Within r2SCAN+rVV10, zinc blende Al0.75Sc0.25N with Mg on 2.08% of the cation sites and O on 2.08% of the anion sites (stress-free, one quasi-random Al35Sc12MgN47O cell) is found to have an average effective coordination number of N of 3.9, an average bond length of N of 1.934 Å, an average effective coordination number of O of 3.7 and an average bond length of O of 1.980 Å. A substitutional Zn impurity at the Si site in orthorhombic Si2N2O (disilicon dinitride oxide) (space group Cmc2_1, orthorhombic) (charge -2, atom: N with 2 Si at 1.65 Å and 1 Zn at 1.95 Å, 2.0 Å from the defect) was studied in PBEsol ΔSCF on r2SCAN geometries (remark: such values missed their lab check), where its N 1s core-level shift relative to the perfect crystal equals -2.70 eV. Within transition-state theory on optB88-vdW//r2SCAN+rVV10, tricarbonyl(2,3-dimethylbutadiene)ruthenium adsorbed on a full inhibitor layer of acetic acid (bound by AcOH → C2H3O2* + ½ H2; 7.6 per nm²), less one molecule per cell, on pristine Ru(0001) (supercell area 1.57 nm², p_gas = 10 Pa) (remark: not checked against measurements; with estimated vibrations) is found to have a log₁₀ of the equilibrium fractional surface coverage of the undissociated molecule at 250 °C, reactions excluded of -9.2. Within PBEsol on HSE06 geometries, the complex formed by a substitutional Ga impurity at the Zn site and a Zn monovacancy in ZnO (zinc oxide) (charge 0, spin 1/2, about C1 symmetry, nucleus: Zn with 4 O at 1.92 to 2.01 Å, 2.01 Å from the atom with the most spin) (remark: the isotropic part lacks core polarization) is found to have an a_iso(⁶⁷Zn) of -13.0 MHz and a b(⁶⁷Zn) (hyperfine convention A∥ = a + 2b) of 2.74 MHz. Within LAK on r2SCAN geometries, a Zn atom (bonded to 4 O; 3.88 Å from the defect) at an O vacancy (charge 0; the missing O was bonded to 1 Ga and 2 Zn; nearest metals Ga at 1.5 Å, Zn at 1.5 Å, Zn at 2.2 Å, Ga at 3.2 Å and Ga at 3.6 Å) in amorphous InGaZnO4 (remark: such values missed their lab check; a learned potential made the glass) is found to have a zinc-67 quadrupolar coupling C_Q of 32.5 MHz. Within HISS, interstitial hydrogen close to the interface between Al2O3 and GaN(0001) (interface 1: amorphous Al2O3 on the (0001) Ga-terminated face of GaN, site 0.6 Å into the Al2O3, bonded to 1 O at q = +1, to 1 Al at q = -1) (remark: one site in one model; its depth differs with its charge; the same calculation in HSE06 missed its lab check) is found to have an effective correlation energy U for defect charge q = 0 of -4.01 eV. Within r²SCAN, a Ga atom (bonded to 4 O; 3.03 Å from the defect) at an O vacancy (charge +2; the missing O was bonded to 3 In and 1 Ga; nearest metals In at 2.4 Å, In at 2.4 Å, In at 2.7 Å, Ga at 3.0 Å and Ga at 3.5 Å) in amorphous indium-gallium oxide (3:1 In:Ga) (remark: such values missed their lab check; a learned potential made the glass; includes a lasting rearrangement of the glass) is found to have a quadrupole interaction constant C_Q of the ⁷¹Ga nucleus of 17.0 MHz and a quadrupolar asymmetry of 0.80. A C atom (bonded to 3 H and N, and to Hf of the surface) of intact adsorbed HfCp(NMe2)3 on clean monoclinic HfO2(-111) surface (surface concentration Γ = 0.76 nm⁻²) was studied in r2SCAN ΔSCF on r2SCAN+rVV10 geometries (remark: its lab check passed, but had no case like this), where its C 1s core-electron binding energy (CEBE) from the adsorbate-free substrate's vacuum level on a scale anchored to one measured line equals 290.95 eV. Within PBEsol on r2SCAN geometries, an excess Na atom in non-crystalline W2C (largest interstitial voids as initial sites, relaxed, arithmetic mean over sites) (remark: the same calculation in r2SCAN missed its lab check; a learned potential made the glass; the glass settled further at some sites; single hops understate the barrier to diffusion) is found to have a minimum single-hop barrier of 2.28 eV and a solution energy at the saddle point of the lowest-barrier hop, relative to bulk Na of 4.84 eV. HF2⁻-mediated Ge–Si bond scission in the SiGe model cluster Ge(GeH3)(SiH3)(OH)-SiH3 in water (explicit solvation by 3 extra waters, 1 molar etchant, direct channel, not via an adduct) was studied in ωB97M-V/SMD//B3LYP-D4 (remark: this method missed its lab check; no saddle was found, so a constrained structure stands in for it), where its electronic energy of the first transition state relative to the separated reactants (Ge-F forms and Ge-Si breaks) equals 78.6 kJ/mol. Within LAK + Landauer transport, interstitial H at the Σ3 (111)[1-10] symmetric tilt grain boundary in CsCl-type NiAl (3.52 solute atoms per nm²) (remark: the same calculation in r2SCAN missed its lab check on pure metals' clean boundaries; may not be converged) is found to have an impurity-induced excess boundary resistance (resistance × area) of 0.031 fΩ m², a resistance–area product (RA) of 0.749 fΩ m², an average reflection probability R of 44.7 % and a Landauer conductance per unit area of 0.5967 ×10¹⁵ S/m². Within transition-state theory on r2SCAN+rVV10, (cyclopentadienyl)tris(dimethylamido)hafnium adsorbed on a full inhibitor layer of 3-hexyne (bound by hexyne → C6H9* + ½ H2; 2.7 per nm²), less one molecule per cell, on bare Cu(111) (1.48 nm² cell, gas at 10 Pa) (remark: not checked against measurements; with estimated vibrations) is found to have a log₁₀ of the equilibrium fractional surface coverage of the undissociated molecule at 250 °C, reactions excluded of -6.5. Within vdW-DF2, SF6 on TiN(111) with θ(O) = 1 ML in the next N lattice positions and θ(H) = 1/3 ML on top of the O (coverage 1.08 per nm², reacted: split into SF4 (unbound) and 2 × F (on Ti), 2 S-F bonds opened) (remark: not checked against measurements; an idealized termination; other products may be lower) is found to have a reactive adsorption energy from the gas (negative if exothermic) of -5.91 eV. Methoxo(methyl)bis(methylcyclopentadienyl)hafnium adsorbed on a full inhibitor layer of acetic acid (bound by AcOH + OH* → C2H3O2* + H2O; 3.4 per nm²), less one molecule per cell, on a-SiO2 slab with 4.1 surface OH per nm² (surface cell area 1.45 nm²) was studied in HSE06-D3(BJ)//r2SCAN+rVV10 (remark: not checked against measurements; one patch of a glass that a learned potential made; the slab has a lower form), where its non-dissociative adsorption energy (negative if bound) equals -1.11 eV. Within CCSD(T)//PBE0-D3(BJ), the gas-phase reaction LaCp2(SiH3) → LaCp2 + SiH3 (remark: not checked against measurements; a large T1 diagnostic) is found to have a bond dissociation enthalpy at 298 K of 261.3 kJ mol⁻¹. Within r2SCAN+rVV10, a C atom (bonded to 2 H and 2 C; C-C 1.51 to 1.52 Å) of intact adsorbed BuSH on bare Rh(111) surface (surface concentration Γ = 1.01 nm⁻²) (remark: at best metastable, as a reacted form is lower) is found to have a d_min(C–H) of 1.10 Å, a length of the longest carbon–hydrogen bond of 1.11 Å and a perpendicular height above the outermost heavy atom of the adsorbate-free substrate of 3.3 Å. Within ωB97M-V//ωB97X-D3(BJ), the gas-phase dissociative electron attachment e⁻ + Ti(vinyl)(OMe)3 → Ti(vinyl)(OMe)2 + OCH3⁻ (remark: not checked against measurements) is found to have a thermochemical threshold at 0 K of 2.64 eV. Within HSE06, a Si vacancy near the SiO2/Si0.75Ge0.25(001) interface (Si0.75Ge0.25 strained to Si) (depth in Si0.75Ge0.25 = 4.8 Å relative to interface 2, first-shell neighbours 1×Ge, 3×Si) (remark: one site in one model; this method missed its lab check) is found to have an isotropic part of the 29Si hyperfine tensor at the atom with the largest spin, charge state +1 of -281.5 MHz. the reaction Pt(CH3)2(a) → Pt(CH2)(CH3)(a) + H(a) on PtSi(011), Si termination, b < a < c axis convention was studied in r2SCAN+rVV10//rev-vdW-DF2 (remark: this method puts whole depositions too far uphill; a pose with a barely broken bond is lower), where its energy change of the surface reaction, each species adsorbed on its own equals -0.15 eV. Within optB88-vdW//r2SCAN+rVV10, 2,2,6,6-tetramethyl-3,5-heptanedione (enol) adsorbed on a-Al2O3 slab with 7.2 surface OH per nm² (surface cell area 2.22 nm²) (remark: not checked against measurements; one patch of a glass that a learned potential made; the slab has a lower form) is found to have a non-dissociative adsorption energy (negative if bound) of -1.63 eV. An O atom (bonded to 2 Ga and 2 Zn; 2.82 Å from the defect) at an O vacancy holding one H (charge +1; as H on metal; the missing O was bonded to 1 In and 2 Ga; nearest metals In at 1.9 Å, Ga at 2.4 Å, Ga at 2.7 Å, Zn at 3.2 Å and Zn at 3.3 Å) in amorphous multicomponent oxide with In, Ga and Zn cations in a mole ratio of 2:1:1 was studied in r²SCAN (remark: such values missed their lab check; a learned potential made the glass; the sign means little, as η is near 1), where its C_Q (e²qQ/h) of ¹⁷O equals 3.04 MHz and its quadrupolar asymmetry equals 0.99. SiH3 adsorbed on Mo(110) precovered with 10.7 F per nm² (1.12 nm² cell) was studied in r2SCAN+rVV10//rev-vdW-DF2 (remark: the same calculation in rev-vdW-DF2 missed its lab check on clean surfaces; the layer rearranges into a higher form than its reference, and a lower one may exist; an adsorbed state may be short-lived; the layer has a lower arrangement that the search missed), where its formation energy w.r.t. SiH4(g) + H2(g) equals -1.95 eV and its weakening of adsorption relative to the clean surface (positive if weaker) equals 0.41 eV. Within rev-vdW-DF2//r2SCAN+rVV10, tBuNH2 adsorbed on Si(100)-(2×1), with one Cl on each dimer atom (molecular adsorption, coverage 0.85 nm⁻²) (remark: not checked against measurements; at best metastable, as a reacted form is lower in r2SCAN+rVV10) is found to have an electronic adsorption energy ΔE_ads, exothermic negative of -0.26 eV. Within r2SCAN+rVV10, a slab model of the orthorhombic Pca21 ZrO2 (111) surface (free-standing, 3 cation layers) (polar axis ∥ c, surface O-to-F exchange (2 F per O) at a coverage of 4 exchanged O per 46 Å² on each face) (remark: not checked against measurements; it may have no barrier to the lower form; only metastable) is found to have an average bond length in cation layer 1 from the positive polar surface of 2.104 Å, an average bond length in cation layer 2 from the positive polar surface of 2.138 Å and an average bond length in cation layer 3 from the positive polar surface of 2.103 Å.